Computed values

Calculations on H–Ge₂–CH3 (ε = −2.5%, ns = 2.2×10¹³ cm⁻²) with r2SCAN yield a Stark contribution to the band-gap shift of -11 meV, a voltage on the gate of 3.39 V and a capacitive effective thickness of 1.66 nm.

With VASP (PBE, half hole), we obtain for the HO-Si(O)(O)-Si-NH₂ dimer structure at ε = +0.5% an O(1s) core-electron binding energy shift of 0.81 eV, a ΔBE(Si 2p, left atom) of 2.78 eV and a Si(2p) core-electron binding energy shift at the right atom of 0.84 eV.

With r²SCAN+rVV10, we obtain for CaHg₂F₆ (space group I4/mmm, #139) an atomic volume of 13.8 Å3/atom.

With PBEsol, we obtain for a gate stack of 2 nm HfO₂ on 1.3 nm SiO₂ with isolated Sn dopants in the HfO₂ a SiO2-equivalent thickness of 1.75 nm.

Calculations on a neutral O-site vacancy in Sr₂MnFeO₆ (space group Fm3̄m, #225) with r2SCAN yield a change in net magnetic moment per vacancy of 1.89 μB.

With r2SCAN, we obtain for YPt₂Pb (space group P6₃/mmc, #194) a density ρ of 13.53 g/cm^3, a formation energy ΔEcp relative to the most competing phases of 54 meV/atom, a cohesion energy of 5.44 eV atom⁻¹ and a total density of states (TDOS) at EF of 0.48 per eV per atom.

With HSE06, we obtain for Tl2SrXeS2 (space group P3m1) a calculated smallest direct band-gap energy Eg,dir of 1.98 eV.

Calculations on Cu2O, doped with 10^19 cm⁻³ Li, grown at 1020 °C with anion share 0.25 with HSE06 defect energies in mass-action equilibrium yield a log₁₀ of the concentration of compensating charges in cm⁻³ of 14.97.

Calculations on interstitial H in ScMnCoSi₂ (space group I4̄m2, #119) with r2SCAN yield a binding energy of a single interstitial H atom of -0.50 eV, an effective volume of one added hydrogen atom of 3.0 Å³ and a ΔM_tot of the cell on adding one H atom of 0.93 μB.

With our DFT code (PBE), we obtain for the Pt₃In overlayer on Re/Ir(111) (+2% strain, 50 °C) a d-band centroid of -2.91 eV, a lowest swap energy with the first subsurface layer of 1.38 eV, a CO adsorption energy E_ads of -1.05 eV, a metal–CO stretching wavenumber at the top site of 442 cm⁻¹ and a wavenumber of the C–O stretching vibration of CO adsorbed atop of 2042 cm⁻¹.

With VASP (PBE+U), we obtain for Al₃₂Ga₄N₃₆ doped with arsenic a trap energy measured from the top of the valence band of 0.7919 eV, a nonradiative hole capture barrier of 0.127 eV, a peak temperature in the DLTS spectrum of 402 K and an electron radiative capture coefficient of 5.47 10⁻¹³ cm³/s.

Calculations on interstitial H in TbThAl4 (space group F-43m) with r2SCAN (remark: 4f moments left out) yield a binding energy of a single interstitial H atom of -0.23 eV, an effective volume of one added hydrogen atom of 3.6 Å³ and a ΔM_tot of the cell on adding one H atom of 0.00 μB.

Calculations on the YSiCl₅(0 1 0) surface (space group C2/m, #12) with r²SCAN+D4 yield a specific surface energy of 0.13 J/m^2.

With r2SCAN, we obtain for NiPtGe (space group P4/nmm, #129) a density ρ of 12.18 g/cm^3, a formation energy ΔEcp relative to the most competing phases of 88 meV/atom, a cohesion energy of 5.02 eV atom⁻¹ and a total density of states (TDOS) at EF of 0.45 per eV per atom.

With a fit to the RPA's screening (on r²SCAN's bands), we obtain for Li₄BrCl₃ (space group P4̄3m, #215) a range-separation parameter of 1.22 Å⁻¹.

With r2SCAN, we obtain for La3Ni4Si4 (space group Immm) an E_form of -0.76 eV atom⁻¹.

With r2SCAN, we obtain for Rb₃AlS₃ (space group C2/m, #12) a density ρ of 2.85 g/cm^3, a formation energy ΔEcp relative to the most competing phases of -41 meV/atom and a cohesion energy of 3.58 eV atom⁻¹.

With HSE06, we obtain for trisodium borate (space group P2₁/c, #14) a calculated energy band gap of 5.27 eV.

Calculations on ZrCoNiSi₂ (space group P4/nmm, #129) with r2SCAN yield an atomic volume of 13.4 Å3/atom.

Calculations on a crystal of GaSe grown under hydrogen at 10^−2.5 bar, anion share 0.84 and a temperature of 900 °C, with cadmium doping of 10^17.56 per cm³ with HSE06 defect and phase energies in mass-action equilibrium yield a solute supersaturation Δμ of -0.0380 eV.

With a learned potential, on a structure that the potential relaxed and DFT didn't, we obtain for Zr2Ir3Ga (space group R-3m) an equilibrium volume V0 from ML force field relaxation only (no DFT relaxation) of 16.40 Å3/atom, a ΔEf with both energy and relaxation from an ML potential instead of DFT of -0.805 eV atom⁻¹ and a machine-learned force field energy above the hull of competing phases (MLFF-optimised geometry, not optimised by DFT) of 63 meV/atom.

With r2SCAN, we obtain for Si: the Si(001) surface with 1 B, 2 Cl and 3 Si added, structure 4dcfb8 a total energy change from the initial state of -3.04 eV.

With PBEsol, we obtain for η-MgZn₂ (space group P6₃/mmc, #194) a density ρ of 5.41 g/cm^3 and a total density of states (TDOS) at EF of 0.24 per eV per atom. In experiments on MgZn2 (η', distorted Ni2In (B8_2) type, P21/m), the density is 4.34 g/cm³ (density from lattice constants, precipitate in Al-Zn-Mg alloy, electron diffraction).

Calculations on the Cu₂Al₂SeS₃(2 0 1̄) surface (space group C2, #5) with HSE06, with the vacuum from r²SCAN+rVV10 yield an ionization potential from the HSE06 hybrid functional of 6.18 eV and an EA (HSE06, most stable surface) of 3.31 eV.

Calculations on GaP-based alloy (InP fraction: 10%, dopant: Be, doping level: 10^18.35/cm³, growth temp.: 1000 °C, anion share: 0.45) with VASP (PBEsol with hybrid band edges) yield a log10 of the hole concentration in cm⁻³ of 18.25 and a solute supersaturation Δμ of -0.580 eV.

With r2SCAN, we obtain for Gd7Y3Pd6 (space group P-62m) a net magnetization of 0.00 Bohr magnetons per atom.

Calculations on the AmFeC₂(1 1 1) surface (space group Amm2, #38) with RPBE yield a dissociative chemisorption energy of N₂ with fragments on neighbouring sites at the RPBE level of 0.02 eV and a RPBE E_ads(N₂, molecular) of -0.82 eV.

Calculations on calcium aluminum silicon nitride (space group Cc, #9) with PBEsol, at the ground state's structure yield an estimated EC − E_5d(Ce³⁺) of 0.94 eV.

Calculations on Cd4P2Cl3 (space group Pa-3) with HSE06 yield a calculated energy band gap of 2.32 eV. Experiment gives Cd4P2Cl3 (phase not stated) an optical gap of 2.21 eV (UV-visible absorption).

With r2SCAN, we obtain for YCo₂B₂C (space group I4/mmm, #139) a maximum local magnetic moment of 1.02 μB, a magnetization of 0.00 T, a magnitude of the spin polarisation of the Fermi-level density of states of 0.0 % and an energy advantage of parallel spin alignment over the best alternative arrangement of -37 meV per magnetic atom.

With our DFT code (r²SCAN), we obtain for GaAs with 10^18.5 zinc dopant atoms per cubic centimetre, synthesized at 520 °C with the anion share set to 1 (remark: in holes, at the solubility limit) a log10 of the doping limit per cubic centimeter of 19.70.

Calculations on LiAlO2 (space group P-3m1) with GW (G0W0 from r²SCAN) yield a calculated energy band gap of 9.88 eV.